Compound & System & Method & Remark & Activation energy from the adsorbed state [eV] & Transition-state energy relative to the separated reactants [eV] \\
\hline
α-cristobalite SiO2(101) with 4.9 single silanols per nm² & reaction O-MoCl4* + H2O2 → O-MoCl3(OOH)* + HCl (co-reactant's ligand exchange; following O-H* + MoCl5 → O-MoCl4* + HCl; the grafted Mo is bonded to one O of the surface), 1.63 nm² cell & HSE06-D3(BJ)//r2SCAN+rVV10 with a ωB97M-V cluster correction & r2SCAN+rVV10 missed its lab check on barriers; a lower path may exist; the saddle may be that of another motion & 0.97 & -0.01 \\